DFT results

Zn$_{2}$MgSeTe$_{2}$ [No. 44], +2.25% shear deformation between [100] and [010] by MN15 => calculated smallest direct gap 3.487 eV